Q: What does r2SCAN give for Ni solute at the bcc Mo Σ3 (110) twist boundary (solute coverage of 1.19 nm⁻²) (remark: this method missed its lab check)?
A: The E_seg at the most stable site (reference: most stable site in bulk Mo, negative = bound) is -0.40 eV.